We ran PBE0-D3(BJ)/SMD//B3LYP-D4 on Ga–Sb bond cleavage in GaCl$_2$(H$_2$O)-SbH$_2$ (a cluster model of GaSb) by HBr in aqueous solution (extra explicit H2O: 3, etchant: 1 mol/L, preassociated, pathway: metal binds incoming ligand first) (remark: this method missed its lab check; includes the metal's uptake of water; the metal may hold too few waters) and found that its Gibbs energy of the first transition state relative to the separated reactants (Ga-Br forms and Ga-O breaks, 25 °C) is 34.6 kJ/mol, its Gibbs energy of the first intermediate relative to the separated reactants (with the bond whole and a new group other than water on the metal, 25 °C) is -15.4 kJ/mol, its Gibbs energy of the second transition state relative to the separated reactants (H transfer, 25 °C) is 55.1 kJ/mol, its Gibbs energy of the second intermediate relative to the separated reactants (with the bond whole and a new group other than water on the metal, 25 °C) is 36.8 kJ/mol, its Gibbs energy of the third transition state relative to the separated reactants (Ga-Sb breaks, 25 °C) is 56.3 kJ/mol and its Gibbs energy of the product complex relative to the separated reactants (25 °C) is -2.6 kJ/mol.
When Si-Si bond cleavage in SiH$_2$F-SiH$_3$ (a cluster model of silicon) by OH⁻ in aqueous solution (3 extra explicit H2O, [etchant] = 1 M, associative pathway) is calculated with PBE0-D3(BJ)/SMD//B3LYP-D4 (remark: this method missed its lab check; no saddle was found, so a constrained structure stands in for it; in ωB97M-V/SMD it lies below a neighboring minimum, so is no barrier from that side), the Gibbs energy of the first transition state relative to the separated reactants (Si-O forms and H transfer, 25 °C) is 32.5 kJ/mol.
When Ge–Si bond cleavage in Ge(SiH$_3$)(OH)$_2$-SiH$_3$ (a cluster model of SiGe) by H$_3$PO$_4$ in aqueous solution (direct reaction in 1 M etchant without forming an adduct, 3 extra explicit solvent waters) is calculated with LC-ωPBE-D3(BJ)/SMD//B3LYP-D4 (remark: this method missed its lab check; no saddle was found, so a constrained structure stands in for it), the Gibbs energy of the first transition state relative to the separated reactants (Ge-O forms, Ge-Si breaks and H transfer, 25 °C) is 169.0 kJ/mol.
When the aqueous cleavage of the Si-Br bond of Si(SiH3)3-Br (a cluster model of silicon after a halogen's etch) by acid hydrolysis with H3O⁺ (3 further explicit waters, etchant at 1 mol/L, associative path) is calculated with r2SCAN-D4/SMD//B3LYP-D4 (remark: this method missed its lab check; no saddle was found, so a constrained structure stands in for it; probably too high, as the hydronium must stay beside the bond), the Gibbs energy of the first transition state relative to the separated reactants (Si-O forms, 25 °C) is 63.5 kJ/mol and the Gibbs energy of the second transition state relative to the separated reactants (Si-Br breaks and H transfer, 25 °C) is 87.1 kJ/mol.
When the aqueous cleavage of the Si-Cl bond of SiCl3-Cl by F⁻ (3 further explicit waters, etchant at 1 mol/L, associative path) is calculated with LC-ωPBE-D3(BJ)/SMD//B3LYP-D4 (remark: this method missed its lab check; in ωB97M-V/SMD it lies below a neighboring minimum, so is no barrier from that side), the Gibbs energy of the first transition state relative to the separated reactants (Si-F forms, 25 °C) is 45.2 kJ/mol.
When wet-chemical Si-Si bond oxidation by aqueous peracetic acid in a SiH$_2$(OH)-Si(SiH$_3$)$_3$ cluster representing silicon (extra explicit H2O: 3, etchant: 1 mol/L, reaction type: multistep oxidation) is calculated with LC-ωPBE-D3(BJ)/SMD//B3LYP-D4 (remark: this method missed its lab check; in ωB97M-V/SMD it lies below a neighboring minimum, so is no barrier from that side), the Gibbs energy of the first transition state relative to the separated reactants (Si-O forms and H transfer, 25 °C) is 68.9 kJ/mol.
We ran DLPNO-CCSD(T)/CBS//B3LYP-D4 plus ωB97M-V/SMD solvation on the aqueous oxidation of the Si-H bond of SiH2F-H by H2O2 (3 further explicit waters, etchant at 1 mol/L, multistep oxidation) (remark: this method missed its lab check; no saddle was found, so a constrained structure stands in for it; in ωB97M-V/SMD it lies below a neighboring minimum, so is no barrier from that side) and found that its Gibbs energy of the first transition state relative to the separated reactants (Si-O forms, 25 °C) is 27.1 kJ/mol.
When OH⁻ attack on SiH(SiH$_3$)$_2$–F (molecular model of silicon after a halogen etch) in water with rupture of the Si–F bond (3 extra explicit H2O, [etchant] = 1 M, associative pathway) is calculated with LC-ωPBE-D3(BJ)/SMD//B3LYP-D4 (remark: this method missed its lab check; in ωB97M-V/SMD it lies below a neighboring minimum, so is no barrier from that side), the Gibbs energy of the first transition state relative to the separated reactants (Si-O forms and 2 H transfers, 25 °C) is 33.6 kJ/mol.
We ran r2SCAN-D4/SMD//B3LYP-D4 on the aqueous reaction of HF with BF$_2$-OSi(OH)$_3$ (a model cluster for borosilicate glass) that breaks the B–O bond (3 extra explicit H2O, [etchant] = 1 M, associative pathway) (remark: this method missed its lab check; in ωB97M-V/SMD it lies below a neighboring minimum, so is no barrier from that side) and found that its Gibbs energy of the first transition state relative to the separated reactants (B-F forms and H transfer, 25 °C) is 4.6 kJ/mol.
We ran PBE0-D3(BJ)/SMD//B3LYP-D4 on the aqueous oxidation of the Si-Sb bond of SiH2(OH)-SbH2 (a cluster model of antimony-doped silicon) by H2O2 (extra explicit H2O: 3, etchant: 1 mol/L, reaction type: multistep oxidation) (remark: this method missed its lab check; in ωB97M-V/SMD it lies below a neighboring minimum, so is no barrier from that side) and found that its Gibbs energy of the first transition state relative to the separated reactants (Si-O forms and H transfer, 25 °C) is 70.1 kJ/mol.
When the aqueous etch step in which HF plus H$_3$O⁺ breaks the Ge-O bond of GeH$_3$-OH (reactants plus 3 explicit H2O, preformed etchant complex conc. 1 M, associative mechanism) is calculated with LC-ωPBE-D3(BJ)/SMD//B3LYP-D4 (remark: this method missed its lab check; in ωB97M-V/SMD it lies below a neighboring minimum, so is no barrier from that side), the Gibbs energy of the first transition state relative to the separated reactants (Ge-F forms and H transfer, 25 °C) is 16.8 kJ/mol.
We ran LC-ωPBE-D3(BJ)/SMD//B3LYP-D4 on the breaking of the germanium–germanium bond in GeH$_2$(GeH$_3$)-GeH$_3$ (a molecular model of germanium) by the OH⁻ anion with the N(CH$_3$)$_4$⁺ cation in water (adduct-free direct pathway, 1 M etchant as a preformed complex, 3 added explicit waters) (remark: this method missed its lab check; no saddle was found, so a constrained structure stands in for it) and found that its Gibbs energy of the first transition state relative to the separated reactants (Ge-O forms, Ge-Ge breaks and H transfer, 25 °C) is 100.7 kJ/mol.
When the aqueous cleavage of the Ge-Si bond of Ge(OSiH3)2(SiH3)-SiH3 (a cluster model of SiGe under its native oxide) by F⁻ (3 extra explicit H2O, [etchant] = 1 M, associative pathway) is calculated with LC-ωPBE-D3(BJ)/SMD//B3LYP-D4 (remark: this method missed its lab check; no saddle was found, so a constrained structure stands in for it), the Gibbs energy of the first transition state relative to the separated reactants (Ge-F forms, 25 °C) is 50.9 kJ/mol.
We ran LC-ωPBE-D3(BJ)/SMD//B3LYP-D4 on the aqueous oxidation of the Si-H bond of Si(OH)-H on an edge of a ten-atom cage cut from silicon and capped with H, as on a (100) face (a cluster model of silicon) by H2O2 (extra explicit H2O: 3, etchant: 1 mol/L, reaction type: multistep oxidation) (remark: this method missed its lab check; in ωB97M-V/SMD it lies below a neighboring minimum, so is no barrier from that side) and found that its Gibbs energy of the first transition state relative to the separated reactants (Si-O forms and H transfer, 25 °C) is 72.2 kJ/mol.
We ran ωB97M-V/C-PCM//B3LYP-D4 on the H$_3$O⁺-promoted hydrolysis of the Si–N bond of the Si3N4 model cluster SiH(OH)$_2$-NHSiH$_3$ in water (3 extra explicit H2O, [etchant] = 1 M, associative pathway) (remark: this method missed its lab check; the vibrations don't confirm a saddle) and found that its Gibbs energy of the first transition state relative to the separated reactants (Si-O forms, 25 °C) is 30.9 kJ/mol.
When the aqueous cleavage of the Si-Si bond of Si(SiH3)F2-SiH3 (a cluster model of silicon) by OH⁻ with N(CH3)4⁺ (3 further explicit waters, etchant at 1 mol/L, its parts already together, associative path) is calculated with LC-ωPBE-D3(BJ)/SMD//B3LYP-D4 (remark: this method missed its lab check; in ωB97M-V/SMD it lies below a neighboring minimum, so is no barrier from that side), the Gibbs energy of the first transition state relative to the separated reactants (Si-O forms and 2 H transfers, 25 °C) is 19.3 kJ/mol.
We ran PBE0-D3(BJ)/SMD//B3LYP-D4 on the aqueous cleavage of the Si-F bond of Si(SiH3)3-F (a cluster model of silicon after a halogen's etch) by OH⁻ (1 further explicit water, etchant at 1 mol/L, associative path) (remark: this method missed its lab check; no saddle was found, so a constrained structure stands in for it; with so few waters the separated reactants lie too high, so the etchant seems too reactive) and found that its Gibbs energy of the first transition state relative to the separated reactants (Si-O forms and H transfer, 25 °C) is 33.1 kJ/mol.
We ran PBE0-D3(BJ)/SMD//B3LYP-D4 on the O–O-preserving pathway for Ge–N cleavage by H$_2$O$_2$(aq) in a Ge(OH)$_3$-NHGe(OH)$_3$ cluster representing the oxidized surface of germanium nitride (3 extra explicit H2O, [etchant] = 1 M, associative pathway) (remark: this method missed its lab check; in ωB97M-V/SMD it lies below a neighboring minimum, so is no barrier from that side) and found that its Gibbs energy of the first transition state relative to the separated reactants (Ge-O forms and H transfer, 25 °C) is 42.3 kJ/mol.
When the reaction in which water breaks the Si-Cl bond of aqueous SiH$_3$-Cl (associative reaction in pure water with 3 more waters included explicitly) is calculated with ωB97M-V/SMD//B3LYP-D4 (remark: this method missed its lab check; no saddle was found, so a constrained structure stands in for it), the Gibbs energy of the first transition state relative to the separated reactants (Si-O forms, 25 °C) is 20.7 kJ/mol.
When the rupture of the Ge–N bond of Ge(OH)$_3$-NHGe(OH)$_3$ (a molecular model of the oxidised surface of germanium nitride) by the HF$_2$⁻ anion in water (3 extra explicit H2O, [etchant] = 1 M, associative pathway) is calculated with ωB97M-V/SMD//B3LYP-D4 (remark: this method missed its lab check; in ωB97M-V/SMD it lies below a neighboring minimum, so is no barrier from that side), the Gibbs energy of the first transition state relative to the separated reactants (Ge-F forms, 25 °C) is 17.5 kJ/mol.
We ran ωB97M-V/SMD//B3LYP-D4 on the aqueous oxidation of the Si-Si bond of Si(SiH3)(OH)F-SiH3 (a cluster model of silicon) by H2O2 (3 further explicit waters, etchant at 1 mol/L, multistep oxidation) (remark: this method missed its lab check; in ωB97M-V/SMD it lies below a neighboring minimum, so is no barrier from that side) and found that its Gibbs energy of the first transition state relative to the separated reactants (Si-O forms and H transfer, 25 °C) is 39.4 kJ/mol.
When the aqueous cleavage of the Si-As bond of Si(OH)3-AsH2 (a cluster model of arsenic-doped silicon) by water (associative reaction in pure water with 3 more waters included explicitly) is calculated with ωB97M-V/SMD//B3LYP-D4 (remark: this method missed its lab check; in ωB97M-V/SMD it lies below a neighboring minimum, so is no barrier from that side), the Gibbs energy of the first transition state relative to the separated reactants (Si-O forms, 25 °C) is 57.2 kJ/mol and the Gibbs energy of the third transition state relative to the separated reactants (2 H transfers, 25 °C) is 63.0 kJ/mol.
When the aqueous cleavage of the Si-Si bond of Si(OH)3-SiH3 (a cluster model of silicon) by water (helped by H3PO4) (3 further explicit waters, etchant at 1 mol/L, associative path) is calculated with r2SCAN-D4/SMD//B3LYP-D4 (remark: this method missed its lab check; in ωB97M-V/SMD it lies below a neighboring minimum, so is no barrier from that side), the Gibbs energy of the first transition state relative to the separated reactants (Si-O forms, 25 °C) is 64.8 kJ/mol.
When the aqueous cleavage of the Ge-Si bond of GeF3-SiH3 (a cluster model of SiGe) by HF2⁻ (3 further explicit waters, etchant at 1 mol/L, associative path) is calculated with ωB97M-V/SMD//B3LYP-D4 (remark: this method missed its lab check; no saddle was found, so a constrained structure stands in for it), the Gibbs energy of the first transition state relative to the separated reactants (Ge-F forms, 25 °C) is 27.3 kJ/mol.